{"formula": "tetragonal Zr3TaPt4Pd8", "sg": "I4/mmm, no. 139", "xc": "PET-OMat-S (machine-learned potential)", "remark": "without LO-TO splitting", "maximum zone-center phonon frequency (no LO-TO splitting) [cm-1]": 195}
{"formula": "orthorhombic Ti2Co2Al", "sg": "Immm, no. 71", "xc": "vdW-DF3-opt1", "average volume per atom [Å³/atom]": 13.4}
{"formula": "Cu4ZnCdSi2S4Se4", "sg": "P1", "case": "+1% uniaxial strain along [010]", "xc": "PBEsol", "directionally averaged hole effective mass (harmonic mean) [mₑ]": 0.348, "strain energy [meV per atom]": 0.490, "uniaxial stress (tension positive) [GPa]": 0.836}
{"formula": "tetragonal Pb2ZnGe2O7", "sg": "P-42_1m, no. 113", "xc": "r2SCAN", "heat of formation [eV/atom]": -1.67}
{"formula": "Sc3Ga2Al3P8", "sg": "Cmm2", "xc": "r2SCAN", "heat of formation [eV/atom]": -0.78}
{"formula": "cubic CrSn", "sg": "P2_13, no. 198", "xc": "v2-sregTM", "remark": "not the ground state", "density of states within about 0.2 eV of the Fermi energy [states/eV per atom]": 0.661, "spin polarisation near the Fermi level [%]": -48.32, "maximum spin magnetic moment on a single atom [μB]": 2.021}
{"formula": "tetragonal LuFeGa5", "sg": "P4/mmm, no. 123", "xc": "PBEsol", "ρ [g/cm^3]": 8.482, "⟨d_NN⟩ [Å]": 2.565, "unit-cell parameter a [Å]": 4.123, "lattice constant c [Å]": 6.673, "mean Lu-site bond distance (CN = 14) [Å]": 2.975}
{"formula": "trigonal MgYRh2Sn2", "sg": "P-3m1, no. 164", "case": "on the lattice of MgYRh2Ge2", "xc": "WC", "density of states within about 0.2 eV of the Fermi energy [states/eV per atom]": 0.419}
{"formula": "HfZrAg", "sg": "I4mm", "xc": "LDA", "density of states within about 0.2 eV of the Fermi energy [states/eV per atom]": 0.531, "mean Fermi velocity ⟨v_F⟩ [10⁵ m/s]": 4.292}
{"formula": "YMnFeGe2", "sg": "I-4m2", "case": "+0.75% biaxial strain in the (001) plane", "xc": "LDA", "density of states within about 0.2 eV of the Fermi energy [states/eV per atom]": 0.515, "spin polarisation near the Fermi level [%]": -17.96, "maximum spin magnetic moment on a single atom [μB]": 2.108, "MAE (positive for easy axis) [meV per atom]": 0.091, "magnetocrystalline anisotropy energy per unit volume (positive values favor an easy axis) [MJ/m³]": 0.940, "orbital magnetic moment μ_L of the most magnetic species [μB]": 0.028}
{"formula": "tetragonal BSb", "sg": "P4_2/mnm, no. 136", "xc": "AM05", "average volume per atom [Å³/atom]": 18.9}
{"formula": "rhombohedral MnPb3O8", "sg": "R-3m, no. 166", "xc": "vdW-DF-C09", "net magnetization [μB/atom]": 0.25}
{"formula": "HfZr2S3Se3", "sg": "R3", "xc": "r2SCAN+D3(BJ)", "directionally averaged hole effective mass (harmonic mean) [mₑ]": 0.351}
{"formula": "rock-salt InAs", "sg": "Fm-3m", "xc": "PET-OMAD-S (machine-learned potential)", "G_H [GPa]": 26.24, "Hill-averaged Young's modulus [GPa]": 69.82, "C11 [GPa]": 151.3, "C12 [GPa]": 27.41, "C44 [GPa]": 13.48, "Hill-averaged Poisson ratio": 0.331, "experiment": "InAs (F-43m): shear modulus = 30.5 GPa (isotropic average), Young's modulus = 74 GPa, Poisson's ratio = 0.3"}
{"formula": "cubic TiTaFeNi", "sg": "F-43m, no. 216", "xc": "BLYP", "remark": "doubtful: it includes the strain energy of another functional's geometry", "heat of formation [eV/atom]": -0.22}
{"formula": "L12 Fe3Ga", "sg": "Pm-3m, no. 221", "xc": "PBEsol+DMFT", "maximum long-time d-shell magnetic moment in the paramagnetic phase [μB]": 1.662, "largest instantaneous d-shell moment m_inst [μB]": 2.260}
{"formula": "tetragonal Ti3Cu4", "sg": "I4/mmm, no. 139", "xc": "LAK", "net magnetization [μB/atom]": 0.06}
{"formula": "IrB2", "sg": "Pmmn", "case": "at 20 GPa", "xc": "r2SCAN", "unit-cell parameter a [Å]": 3.054, "b-axis length [Å]": 4.459, "lattice constant c [Å]": 3.966, "ρ [g/cm^3]": 13.15, "⟨d_NN⟩ [Å]": 1.891, "shortest Ir–neighbor distance in the first coordination shell [Å]": 2.126}
{"formula": "hexagonal Ni2Si", "xc": "AM05", "density of states within about 0.2 eV of the Fermi energy [states/eV per atom]": 0.566}
{"formula": "Hf4GaGeC2", "sg": "P-6m2", "xc": "TM", "remark": "doubtful: it includes the strain energy of another functional's geometry", "heat of formation [eV/atom]": -0.91}
{"formula": "orthorhombic InAl6P2As5", "sg": "Imm2, no. 44", "xc": "PBEsol", "average volume per atom [Å³/atom]": 22.9}
{"formula": "tetragonal Ba2Sc2O5", "sg": "P4/mmm, no. 123", "case": "at 3 GPa", "xc": "HSE06", "theoretical minimum direct band gap [eV]": 3.015}
{"formula": "cubic RuPtP", "sg": "F-43m, no. 216", "case": "+1% biaxial strain in the (110) plane, other dimensions held", "xc": "PBEsol", "density of states within about 0.2 eV of the Fermi energy [states/eV per atom]": 0.354, "mean Fermi velocity ⟨v_F⟩ [10⁵ m/s]": 8.231, "strain energy [meV per atom]": 4.648, "average in-plane stress (tensile positive) [GPa]": 5.509}
{"formula": "cubic ZrMnCoSn", "sg": "F-43m, no. 216", "xc": "r2SCAN", "Hill-averaged Poisson ratio": 0.252, "polycrystalline longitudinal elastic wave velocity v_l [km s⁻¹]": 5.980, "S-wave velocity of the polycrystalline material [km s⁻¹]": 3.445, "Debye temperature from elastic constants [K]": 460.4}